With PBEsol at r2SCAN's lattice, we obtain for Lu(Hf)–S(O) in monoclinic hafnium oxide (charge +3, at a 3-fold site of O, C1 symmetry) a mean distance from S to 2 O neighbours (for the defect's S) of 1.600 Å.